VCu2Ge (P4/mmm, No. 123) by SevenNet-l3i5 (machine-learned potential) (remark: without LO-TO splitting) → highest-frequency Γ mode without LO–TO splitting 291 1/cm
Sc2InGaAl2N6 (C2, No. 5), C2 atomic arrangement with 57% mixed pairs by GGA-PBEsol → unit-cell edge length a 5.337 Å, length of lattice vector b 9.278 Å, cell length c 5.290 Å, ρ 5.572 g/cc, mean NN distance 2.085 Å